{"formula": "ordered V3In0.5Ga0.5", "sg": "Pm-3, no. 200", "xc": "r²SCAN", "interband contribution to ε2 at 3 eV": 20, "interband contribution to ε2 at 5 eV": 9.0}
{"formula": "Ir-Cu-Zn compound IrCu3Zn", "sg": "P21/m, no. 11", "xc": "r²SCAN", "interband contribution to ε2 at 3 eV": 12, "interband contribution to ε2 at 5 eV": 5.8}
{"formula": "AgAu4Al", "sg": "Cmmm", "xc": "r²SCAN", "interband contribution to ε2 at 3 eV": 6.7, "interband contribution to ε2 at 5 eV": 4.3}
{"formula": "BiSn2S4", "sg": "R-3m", "xc": "r²SCAN+rVV10", "interband contribution to ε2 at 3 eV": 17, "interband contribution to ε2 at 5 eV": 7.4}
{"formula": "Ti-Ta-Mn compound Ti3TaMn2", "sg": "P4/mmm, no. 123", "xc": "r²SCAN", "interband contribution to ε2 at 0.5 eV": 64, "interband contribution to ε2 at 0.75 eV": 52, "interband contribution to ε2 at 1 eV": 34, "interband contribution to ε2 at 1.25 eV": 28, "interband contribution to ε2 at 1.5 eV": 27, "interband contribution to ε2 at 2 eV": 21}
{"formula": "AsSe5", "sg": "Cm, no. 8", "xc": "r²SCAN+rVV10", "interband contribution to ε2 at 3 eV": 19, "interband contribution to ε2 at 5 eV": 5.6}
{"formula": "TmMgGa", "sg": "P-62m", "xc": "r²SCAN", "interband contribution to ε2 at 3 eV": 12, "interband contribution to ε2 at 5 eV": 6.9}
{"formula": "Y-Au compound YAu4", "sg": "I4/m, no. 87", "xc": "r²SCAN", "interband contribution to ε2 at 0.5 eV": 14, "interband contribution to ε2 at 0.75 eV": 22, "interband contribution to ε2 at 1 eV": 38, "interband contribution to ε2 at 1.25 eV": 34, "interband contribution to ε2 at 1.5 eV": 29, "interband contribution to ε2 at 2 eV": 18}
{"formula": "Pd-Au compound Pd8Au", "sg": "I4/mmm, no. 139", "xc": "r²SCAN", "interband contribution to ε2 at 3 eV": 9.5, "interband contribution to ε2 at 5 eV": 4.9}
{"formula": "PdPtAuB (palladium platinum gold boride)", "sg": "R3m, no. 160", "xc": "r²SCAN", "interband contribution to ε2 at 3 eV": 12, "interband contribution to ε2 at 5 eV": 7.8}
{"formula": "ZrTaS4 (zirconium tantalum sulfide)", "sg": "C2/m, no. 12", "xc": "r²SCAN+rVV10", "interband contribution to ε2 at 3 eV": 5.6, "interband contribution to ε2 at 5 eV": 5.4}
{"formula": "MnCo2GaN", "sg": "P4/mmm", "xc": "r²SCAN", "interband contribution to ε2 at 3 eV": 14, "interband contribution to ε2 at 5 eV": 12}
{"formula": "Sc3Ni7B2", "sg": "P63/mmc", "xc": "r²SCAN", "interband contribution to ε2 at 0.5 eV": 60, "interband contribution to ε2 at 0.75 eV": 61, "interband contribution to ε2 at 1 eV": 51, "interband contribution to ε2 at 1.25 eV": 40, "interband contribution to ε2 at 1.5 eV": 32, "interband contribution to ε2 at 2 eV": 21}
{"formula": "Sc5Al2Sb (scandium aluminum antimonide)", "sg": "I4/mcm, no. 140", "xc": "r²SCAN", "interband contribution to ε2 at 0.5 eV": 51, "interband contribution to ε2 at 0.75 eV": 36, "interband contribution to ε2 at 1 eV": 35, "interband contribution to ε2 at 1.25 eV": 35, "interband contribution to ε2 at 1.5 eV": 24, "interband contribution to ε2 at 2 eV": 14}
{"formula": "Mg-Pd-Pt compound Mg6PdPt2", "sg": "P-3m1, no. 164", "xc": "r²SCAN", "interband contribution to ε2 at 3 eV": 8.0, "interband contribution to ε2 at 5 eV": 4.3}
{"formula": "Zr-Zn-In compound Zr2ZnIn5", "sg": "Pbam, no. 55", "xc": "r²SCAN", "interband contribution to ε2 at 0.5 eV": 52, "interband contribution to ε2 at 0.75 eV": 28, "interband contribution to ε2 at 1 eV": 19, "interband contribution to ε2 at 1.25 eV": 15, "interband contribution to ε2 at 1.5 eV": 13, "interband contribution to ε2 at 2 eV": 23}
{"formula": "Ti-Ru-Al compound Ti2Ru3Al", "sg": "P4/mmm, no. 123", "xc": "r²SCAN", "interband contribution to ε2 at 3 eV": 29, "interband contribution to ε2 at 5 eV": 13}
{"formula": "MgRhAs (magnesium rhodium arsenide)", "sg": "P4/nmm, no. 129", "xc": "r²SCAN", "interband contribution to ε2 at 3 eV": 11, "interband contribution to ε2 at 5 eV": 9.3}
{"formula": "Ca8CuN2 (calcium copper nitride)", "sg": "C2/m, no. 12", "xc": "r²SCAN", "interband contribution to ε2 at 3 eV": 4.5, "interband contribution to ε2 at 5 eV": 2.1}
{"formula": "Ba-Ca-Mg-In compound BaCaMgIn", "sg": "F-43m, no. 216", "xc": "r²SCAN", "interband contribution to ε2 at 3 eV": 5.2, "interband contribution to ε2 at 5 eV": 3.9}
{"formula": "Hf2InB (hafnium indium boride)", "sg": "P63/mmc, no. 194", "xc": "r²SCAN", "interband contribution to ε2 at 0.5 eV": 37, "interband contribution to ε2 at 0.75 eV": 52, "interband contribution to ε2 at 1 eV": 18, "interband contribution to ε2 at 1.25 eV": 14, "interband contribution to ε2 at 1.5 eV": 12, "interband contribution to ε2 at 2 eV": 11}
{"formula": "Ba-Zr-Bi compound BaZrBi2", "sg": "R-3m, no. 166", "xc": "r²SCAN+rVV10", "interband contribution to ε2 at 0.5 eV": 6.5, "interband contribution to ε2 at 0.75 eV": 23, "interband contribution to ε2 at 1 eV": 24, "interband contribution to ε2 at 1.25 eV": 20, "interband contribution to ε2 at 1.5 eV": 16, "interband contribution to ε2 at 2 eV": 9.4}
{"formula": "Ag2ZnInS4 (silver zinc indium sulfide)", "sg": "I-4, no. 82", "xc": "r²SCAN", "interband contribution to ε2 at 0.5 eV": 12, "interband contribution to ε2 at 0.75 eV": 6.3, "interband contribution to ε2 at 1 eV": 4.9, "interband contribution to ε2 at 1.25 eV": 2.3, "interband contribution to ε2 at 1.5 eV": 1.1, "interband contribution to ε2 at 2 eV": 0.60}
{"formula": "ZnSb", "sg": "P-1", "xc": "r²SCAN+rVV10", "interband contribution to ε2 at 0.5 eV": 11, "interband contribution to ε2 at 0.75 eV": 9.8, "interband contribution to ε2 at 1 eV": 9.3, "interband contribution to ε2 at 1.25 eV": 11, "interband contribution to ε2 at 1.5 eV": 16, "interband contribution to ε2 at 2 eV": 16}